Simulation summary

Calculations on the aqueous cleavage of the Si-C bond of Si(OSiH3)2(OH)-CH3 (a cluster model of a low-k organosilicate) by OH⁻ (3 further explicit waters, etchant at 1 mol/L, associative path) with ωB97M-V/C-PCM//B3LYP-D4 (remark: this method missed its lab check) yield a Gibbs energy barrier at 25 °C (largest rise from the reactants or any minimum reached first) of 132.5 kJ/mol and a log10 of the Eyring rate per bond in s⁻¹ (25 °C, 1 mol/L of etchant) of -10.4.
With ωB97M-V/SMD//B3LYP-D4, we obtain for water attack on the SiN_x model cluster Si(NHSiH3)(NH2)2-NHSiH3 in the aqueous phase with rupture of the Si–N bond (pure water, 3 explicit water molecules added, via the associative pathway) (remark: this method missed its lab check; ωB97M-V's Si-N barriers are far below those from measured etch rates) a Gibbs energy barrier at 25 °C (largest rise from the reactants or any minimum reached first) of 81.6 kJ/mol and a log10 of the Eyring rate per bond in s⁻¹ (25 °C, in pure water) of -1.5.
With ωB97M-V/C-PCM//B3LYP-D4, we obtain for the reaction SiH2(OH)-SiH(SiH3)2 + H2O (Si-Si cleavage, aqueous, Si cluster model) (alternative associative route rather than the lowest found, in neat water with 3 additional explicit waters) (remark: this method missed its lab check) a Gibbs energy barrier at 25 °C (largest rise from the reactants or any minimum reached first) of 96.0 kJ/mol.
With ωB97M-V/SMD//B3LYP-D4, we obtain for HBr attack on a Hf(OH)3-OHf(OH)3 cluster representing HfO2 with Hf–O bond rupture in aqueous medium (reactants plus 3 explicit H2O, preformed etchant complex conc. 1 M, incoming group attaches to the metal first) (remark: this method missed its lab check; the metal has fewer neighbors than in many solids, so may react far more easily than its film; the metal may hold too few waters; ωB97M-V's barriers on metals are below measured ones; forms with a further bridge, which can be much lower, were left out) a Gibbs energy barrier at 25 °C (largest rise from the reactants or any minimum reached first) of 58.7 kJ/mol and a log10 of the Eyring rate per bond in s⁻¹ (25 °C, 1 mol/L of preassociated etchant) of 2.5.
With r2SCAN-D4/SMD//B3LYP-D4, we obtain for the hydrolysis of the Ge-Ge bond in GeH2F-GeH3 (a cluster model of germanium) in aqueous solution (pure water, 3 explicit water molecules added, via the associative pathway) (remark: this method missed its lab check; ωB97M-V's barriers for Ge and SiGe are far above those from measured etch rates) a Gibbs energy barrier at 25 °C (largest rise from the reactants or any minimum reached first) of 139.9 kJ/mol and a log10 of the Eyring rate per bond in s⁻¹ (25 °C, in pure water) of -11.7.
Calculations on Ge-Si bond oxidation in an aqueous medium with HO2⁻ as the oxidant (SiGe represented by a Ge(SiH3)(OH)2-SiH3 cluster) (3 further explicit waters, etchant at 1 mol/L, a second alternative to the lowest path found, multistep oxidation) with r2SCAN-D4/SMD//B3LYP-D4 (remark: this method missed its lab check; rough, as a constrained structure stands in for a saddle; ωB97M-V's barriers for Ge and SiGe are far above those from measured etch rates) yield a Gibbs energy barrier at 25 °C (largest rise from the reactants or any minimum reached first) of 20.7 kJ/mol.
Calculations on the aqueous cleavage of the Si-O bond of Si(CH2SiH3)(OH)2-OSiH3 (a cluster model of a low-k film or a silane's monolayer) by HF2⁻ (3 further explicit waters, etchant at 1 mol/L, associative path) with ωB97M-V/SMD//B3LYP-D4 (remark: this method missed its lab check; a lower path may exist) yield a Gibbs energy barrier at 25 °C (largest rise from the reactants or any minimum reached first) of 78.1 kJ/mol, a log10 of the Eyring rate per bond in s⁻¹ (25 °C, 1 mol/L of etchant) of -0.9 and a log10 of the second-order Eyring rate constant per bond in L mol⁻¹ s⁻¹ (25 °C, dilute limit) of -0.9.
Calculations on cleavage of the Si–O bond in Si(CH3)3-OH, a molecular model of low-k organosilicate glass, by the HF2⁻ ion in water (direct mechanism with no adduct intermediate, 3 additional explicit waters, etchant concentration 1 mol/L) with PBE0-D3(BJ)/SMD//B3LYP-D4 (remark: this method missed its lab check) yield a Gibbs energy barrier at 25 °C (largest rise from the reactants or any minimum reached first) of 85.6 kJ/mol and a log10 of the Eyring rate per bond in s⁻¹ (25 °C, 1 mol/L of etchant) of -2.2.
With ωB97M-V/C-PCM//B3LYP-D4, we obtain for the aqueous oxidation of the Si-Si bond of SiH3-SiH3 (a cluster model of silicon) by H2O2 (pathway other than the lowest located, oxidation via two or more elementary steps, 3 additional waters treated explicitly, 1 molar etchant) (remark: this method missed its lab check) a Gibbs energy barrier at 25 °C (largest rise from the reactants or any minimum reached first) of 146.2 kJ/mol.
With r2SCAN-D4/SMD//B3LYP-D4, we obtain for the aqueous cleavage of the Si-O bond of Si(CH2NH2)(OH)2-OSiH3 (a cluster model of a low-k film or a silane's monolayer) by F⁻ (3 extra explicit H2O, [etchant] = 1 M, associative pathway) (remark: this method missed its lab check) a Gibbs energy barrier at 25 °C (largest rise from the reactants or any minimum reached first) of 49.4 kJ/mol and a log10 of the Eyring rate per bond in s⁻¹ (25 °C, 1 mol/L of etchant) of 4.1.
With PBE0-D3(BJ)/SMD//B3LYP-D4, we obtain for the aqueous cleavage of the Si-O bond of Si(OH)3-OSiH3 (a cluster model of SiO2) by HF2⁻ (4 further explicit waters, etchant at 1 mol/L, associative path) (remark: this method missed its lab check) a Gibbs energy barrier at 25 °C (largest rise from the reactants or any minimum reached first) of 52.3 kJ/mol and a log10 of the Eyring rate per bond in s⁻¹ (25 °C, 1 mol/L of etchant) of 3.6.
Calculations on the aqueous cleavage of the Si-O bond of Si(OH)3-OSn(OH)3 (a cluster model of a silicate of Sn) by OH⁻ (3 further explicit waters, etchant at 1 mol/L, associative path) with ωB97M-V/C-PCM//B3LYP-D4 (remark: this method missed its lab check; the metal has fewer neighbors than in many solids, so may react far more easily than its film; the metal may hold too few waters; forms with a further bridge, which can be much lower, were left out) yield a Gibbs energy barrier at 25 °C (largest rise from the reactants or any minimum reached first) of 101.9 kJ/mol and a log10 of the Eyring rate per bond in s⁻¹ (25 °C, 1 mol/L of etchant) of -5.1.
Calculations on Zr-N scission by OH⁻ at an oxidized Zr nitride surface (aqueous, cluster model Zr(OH)3-NH2) (hydrolysis in 1 M etchant with 3 extra explicit solvent waters) with ωB97M-V/C-PCM//B3LYP-D4 (remark: this method missed its lab check; the metal has fewer neighbors than in many solids, so may react far more easily than its film; the metal may hold too few waters; ωB97M-V's barriers on metals are below measured ones) yield a Gibbs energy barrier at 25 °C (largest rise from the reactants or any minimum reached first) of 43.6 kJ/mol and a log10 of the Eyring rate per bond in s⁻¹ (25 °C, 1 mol/L of etchant) of 5.2.
Calculations on HF attack on an Al(OH)F(H2O)-OAl(OH)2(H2O) cluster representing Al2O3 with Al–O bond rupture in aqueous medium (with 3 extra explicit water molecules and 1 M etchant, route where the new group first attaches to the metal) with LC-ωPBE-D3(BJ)/SMD//B3LYP-D4 (remark: this method missed its lab check; the metal has fewer neighbors than in many solids, so may react far more easily than its film; the metal may hold too few waters; ωB97M-V's barriers on metals are below measured ones; forms with a further bridge, which can be much lower, were left out) yield a Gibbs energy barrier at 25 °C (largest rise from the reactants or any minimum reached first) of 58.9 kJ/mol and a log10 of the Eyring rate per bond in s⁻¹ (25 °C, 1 mol/L of etchant) of 2.5.
With r2SCAN-D4/SMD//B3LYP-D4, we obtain for the aqueous cleavage of the Ge-Si bond of GeH2(SiH3)-SiH3 (a cluster model of SiGe) by HF with HCl (3 further explicit waters, etchant at 1 mol/L, its parts already together, an alternative to the lowest path found, dissociative path) (remark: this method missed its lab check; rough, as a constrained structure stands in for a saddle; ωB97M-V's barriers for Ge and SiGe are far above those from measured etch rates) a Gibbs energy barrier at 25 °C (largest rise from the reactants or any minimum reached first) of 164.4 kJ/mol.
Calculations on the cleavage of the Si-O bond in the hydrogen silsesquioxane model cluster SiH(OSiH3)2-OSiH3 by aqueous OH⁻ (3 extra explicit H2O, [etchant] = 1 M, associative pathway) with ωB97M-V/SMD//B3LYP-D4 (remark: this method missed its lab check) yield a Gibbs energy barrier at 25 °C (largest rise from the reactants or any minimum reached first) of 38.7 kJ/mol, a log10 of the Eyring rate per bond in s⁻¹ (25 °C, 1 mol/L of etchant) of 6.0 and a log10 of the second-order Eyring rate constant per bond in L mol⁻¹ s⁻¹ (25 °C, dilute limit) of 6.0.
With ωB97M-V/C-PCM//B3LYP-D4, we obtain for Ge-F cleavage by OH⁻(aq) in Ge(OH)3-F (3 extra explicit H2O, [etchant] = 1 M, associative pathway) (remark: this method missed its lab check) a Gibbs energy barrier at 25 °C (largest rise from the reactants or any minimum reached first) of 21.7 kJ/mol and a log10 of the Eyring rate per bond in s⁻¹ (25 °C, 1 mol/L of etchant) of 9.0.
With PBE0-D3(BJ)/SMD//B3LYP-D4, we obtain for Ge–Si bond cleavage in Ge(SiH3)(OH)2-SiH3 (a cluster model of SiGe) by F⁻ in aqueous solution (no further explicit waters, etchant at 1 mol/L, associative path) (remark: this method missed its lab check; with so few waters the separated reactants lie too high, so the etchant seems too reactive; ωB97M-V's barriers for Ge and SiGe are far above those from measured etch rates) a Gibbs energy barrier at 25 °C (largest rise from the reactants or any minimum reached first) of 73.7 kJ/mol and a log10 of the Eyring rate per bond in s⁻¹ (25 °C, 1 mol/L of etchant) of -0.1.
Calculations on the attack of aqueous HF on SiH2(GeH3)–H (molecular model of SiGe) with Si–H bond rupture (3 extra explicit H2O, [etchant] = 1 M, associative pathway) with ωB97M-V/SMD//B3LYP-D4 (remark: this method missed its lab check) yield a Gibbs energy barrier at 25 °C (largest rise from the reactants or any minimum reached first) of 83.3 kJ/mol, a log10 of the Eyring rate per bond in s⁻¹ (25 °C, 1 mol/L of etchant) of -1.8 and a log10 of the second-order Eyring rate constant per bond in L mol⁻¹ s⁻¹ (25 °C, dilute limit) of -1.8.
With ωB97M-V/SMD//B3LYP-D4, we obtain for HF attack on a Sn(OH)3-OSn(OH)3 cluster representing SnO2 with Sn–O bond rupture in aqueous medium (1 further explicit water, etchant at 1 mol/L, a path on which the metal first binds the new group) (remark: this method missed its lab check; the metal has fewer neighbors than in many solids, so may react far more easily than its film; the metal may hold too few waters; ωB97M-V's barriers on metals are below measured ones; forms with a further bridge, which can be much lower, were left out) a Gibbs energy barrier at 25 °C (largest rise from the reactants or any minimum reached first) of 54.2 kJ/mol and a log10 of the Eyring rate per bond in s⁻¹ (25 °C, 1 mol/L of etchant) of 3.3.
Calculations on the aqueous cleavage of the Si-O bond of Si(OH)-O at a corner of the cage Si4O6, whose other corners bear H (a cluster model of SiO2) by OH⁻ (3 added explicit waters, c(etchant) = 1 mol/L, associative path instead of the lowest path located) with ωB97M-V/SMD//B3LYP-D4 (remark: this method missed its lab check) yield a Gibbs energy barrier at 25 °C (largest rise from the reactants or any minimum reached first) of 67.8 kJ/mol.
Calculations on the aqueous oxidation of the Si-H bond of Si(SiH3)(SnH3)(OH)-H (a cluster model of SiGeSn) by peracetic acid (3 further explicit waters, etchant at 1 mol/L, multistep oxidation) with ωB97M-V/SMD//B3LYP-D4 (remark: this method missed its lab check) yield a Gibbs energy barrier at 25 °C (largest rise from the reactants or any minimum reached first) of 115.4 kJ/mol, a log10 of the Eyring rate per bond in s⁻¹ (25 °C, 1 mol/L of etchant) of -7.4 and a log10 of the second-order Eyring rate constant per bond in L mol⁻¹ s⁻¹ (25 °C, dilute limit) of -7.4.
Calculations on the HF-aided reaction of liquid water with SiH2(SiH3)-Br (a cluster model of silicon after a halogen etch) that breaks the Si-Br bond (3 extra explicit H2O, [etchant] = 1 M, associative pathway) with ωB97M-V/SMD//B3LYP-D4 (remark: this method missed its lab check; rough, as its top isn't a saddle) yield a Gibbs energy barrier at 25 °C (largest rise from the reactants or any minimum reached first, even off the path) of 45.6 kJ/mol, a log10 of the Eyring rate per bond in s⁻¹ (25 °C, 1 mol/L of etchant) of 4.8 and a log10 of the second-order Eyring rate constant per bond in L mol⁻¹ s⁻¹ (25 °C, dilute limit) of 7.2.
With DLPNO-CCSD(T)/CBS//B3LYP-D4 plus ωB97M-V/SMD solvation, we obtain for the reaction of H3O⁺(aq) with the GaP model cluster Ga(OH)2(H2O)-PH2 that hydrolyzes the Ga–P bond (1 further explicit water, etchant at 1 mol/L, hydrolysis) (remark: this method missed its lab check; the metal has fewer neighbors than in many solids, so may react far more easily than its film; the metal may hold too few waters; with so few waters the separated reactants lie too high, so the etchant seems too reactive; ωB97M-V's barriers on metals are below measured ones) a Gibbs energy barrier at 25 °C (largest rise from the reactants or any minimum reached first) of 62.8 kJ/mol and a log10 of the Eyring rate per bond in s⁻¹ (25 °C, 1 mol/L of etchant) of 1.8.